Computed values

Task: estimate the r2SCAN result for Mn2AgAuCu2Al2 (space group P-4m2).
Answer: net magnetization 0.94 μ_B/atom